Simulation summary

r²SCAN on HSE06 geometries run on monoclinic HfO2 (space group P21/c), H_i–F_O pair, charge +1, spin 1/2, on the O site with 3 Hf at a mean 2.08 Å, about C1 symmetry, nucleus: F with 3 Hf at 2.15 to 2.26 Å and 1 O at 2.47 Å, part of the defect, 3.9 Å from the atom with the most spin (remark: this charge is never the stable one; in a test radical the isotropic part was over 25% off the all-electron value) finished: isotropic ¹⁹F hyperfine coupling a = -0.02 MHz, axial ¹⁹F hyperfine coupling b (A∥ = a + 2b) = 0.74 MHz
harmonic transition-state theory on r²SCAN+rVV10//rev-vdW-DF2 run on the reaction Rh(acac)3* → Rh(CH3C(O)CHC(CH2)O)(acac)2* + H* on Rh(111) precovered with 5.7 CO per nm², 1.57 nm² cell, acac: acetylacetonate (remark: the same calculation in rev-vdW-DF2 missed its lab check on clean surfaces' barriers; the slab's lower magnetic state isn't used; may be too fast, as any rise to the separated fragments isn't counted) finished: log10 of the forward rate constant in s⁻¹ (200 °C) = 10.8, log10 of the forward rate constant in s⁻¹ (300 °C) = 11.2, log10 of the forward rate constant in s⁻¹ (400 °C) = 11.5
PBE0-D3(BJ)/SMD//B3LYP-D4 with 12 explicit outer waters run on [WO3(OH)]⁻ + C4H6O6 = [WO2(C4H4O6)(OH)]⁻ + H2O (aqueous), ligand, in any protonation state: L-tartrate (remark: not checked against measurements, and ωB97M-V/SMD's mean absolute error on binding constants is 1.8 log units) finished: log10 of the equilibrium constant at 25 °C = 5.2
rev-vdW-DF2 run on CHCHC on the mixed hafnium/nitrogen-terminated HfN (100) surface (remark: the program warned about an electronic state) finished: shortest bond from adsorbate C to surface N = 1.48 Å, shortest bond from adsorbate C to surface Hf = 2.18 Å, longest C-C bond length within the adsorbate = 1.45 Å, C-H bond length within the adsorbate = 1.10 Å
r²SCAN+rVV10 run on F-covered diamond(100) at 23.7 F atoms/nm², starting from the clean (2×1) symmetric-dimer surface, 1.01 nm^2 surface supercell (remark: a rebuilt layer, which a real surface needn't reach; from a provisional projection; r2SCAN+rVV10's magnetism here may be an artefact) finished: mean ICOHP of the intact back bonds to C before the modification (surface C bonded to 1 F of the added atoms) = -11.85 eV, mean ICOHP of the intact back bonds to C after the modification (surface C bonded to 1 F of the added atoms) = -10.33 eV
PBEsol run on GaP, N_P center, zero net charge finished: on-site force constant of N (in any direction) = 12.1 eV/Å²
r²SCAN+rVV10 run on organosilicate glass (SiCOH) with one methyl group to each Si (modelled as Si22C22O33H66), reaction Si-CH3 + H2 → Si-H + CH4 of one molecule with one Si-CH3 bond, at one 1.85 Å bond picked for a low product, with the attacked Si bonded to 3 O and 1 C, and the leaving C to 3 H and 1 Si at angles of 110°, 110° and 113° to the bond, before the molecule comes (remark: the glass is a bond-switching model) finished: Bader charge of the attacked Si = 3.15 e, Bader charge of the leaving C = -0.75 e
ωB97M-V//ωB97X-D3(BJ) run on gas-phase dissociation Mo(iPrCp)H2⁻ → MoH2 + iPrCp⁻ (remark: not checked against measurements; a ground state's spin is unsure) finished: dissociation energy at 0 K = 2.91 eV
r²SCAN on r²SCAN+rVV10 geometries run on clean Cu(111) surface, Cl atom (in ClH2Si; bonded to Si) of the adsorbed product of the step SiH2Cl2 → SiH2Cl* + Cl*, surface coverage 1.14 nm⁻² (remark: the product may have lower forms) finished: Bader charge of Cl (ground state) = -0.74 e, Bader charge of Cl (with the core hole, counting its charge) = -0.08 e, adsorbate's gain of Bader electrons with the core hole (which overstates the charge transfer) = 0.65
LAK on r²SCAN geometries run on amorphous In-Ga-Zn oxide (In:Ga:Zn = 1:3:2), O atom (bonded to 1 In and 2 Ga; 3.97 Å from the defect) at an O vacancy (charge +2; the missing O was bonded to 2 In, 1 Ga and 1 Zn; nearest metals In at 2.1 Å, Ga at 2.2 Å, Zn at 2.5 Å, Zn at 3.6 Å and In at 3.6 Å) (remark: such values missed their lab check; a learned potential made the glass) finished: quadrupole coupling C_Q of ¹⁷O = 5.53 MHz
rev-vdW-DF2 run on reaction Zn(C2H5)2(g) + MoO2Cl2(g) → Mo(s) + ZnCl2(g) + C2H6(g) + 2 CO(g) + 2 H2(g) (remark: this method missed its lab check, putting depositions too far uphill) finished: electronic reaction energy = 2.19 eV, reaction free energy with each gas at 1 bar (200 °C) = -0.69 eV, reaction free energy with each gas at 1 bar (300 °C) = -1.20 eV, reaction free energy with each gas at 1 bar (400 °C) = -1.70 eV
HSE06 run on O interstitial in amorphous In-Ga-Zn-O (In:Ga:Zn = 2:3:1), at a site where it rests at charge 0 as a peroxide ion, with O bonded to Ga at 1.93 Å, In at 2.18 Å, In at 2.41 Å, and O bonded to Ga at 2.04 Å, Ga at 2.25 Å (remark: a learned potential made the glass; not checked against measurements, and a related check on crystals missed; a single hole may be bound too weakly; one site in one model) finished: effective correlation energy U = -0.52 eV
RPBE//rev-vdW-DF2 run on the reaction Al(Me-amd)I2* → AlI2* + Me-amd* on Al/Ni-terminated NiAl(110), Me-amd: N,N'-dimethylacetamidinate (remark: the reactant is unbound in this method, so this means little) finished: activation barrier from the adsorbed reactant = 0.44 eV
HSE06 on r²SCAN+rVV10 geometries run on 180-degree domain wall lying in (010) in ferroelectric Pca21 Hf0.5Zr0.5O2, with the tetragonal pattern kept and the polar layers shifted by half a cell, cations ordered in planes that alternate along c, at +1% biaxial strain across the polar axis (remark: not checked against measurements) finished: wall energy = 262.5 mJ/m², barrier for the whole wall to move one step (with oxygen staying in its cation tetrahedron) = 8.0 mJ/m²
LAK + Landauer transport run on Σ53 (6-41)[11-2] symmetric tilt grain boundary in CsCl-type RhAl (remark: the same calculation in r2SCAN missed its lab check on pure metals' clean boundaries) finished: specific resistance = 3.77 fΩ m², mean electron reflection probability = 60.8 %, Landauer conductance per area = 0.1611 ×10¹⁵ S/m²
LC-ωPBE-D3(BJ)/SMD//B3LYP-D4 with no outer waters run on the aqueous conversion of [MoO2(C6H7O7)(OH)] (distorted octahedral, singlet, ligand bound by 1 alcohol O and 2 carboxyl O, protonated at carboxyl O ×3) to [MoO(C6H6O7)(OH)2] (octahedral, singlet, ligand bound by 1 alcohol O and 2 carboxyl O, protonated at carboxyl O ×2), balanced by liquid water; ligand, in any protonation state: citrate (remark: not checked against measurements) finished: standard Gibbs energy change at 25 °C = 8.7 kJ/mol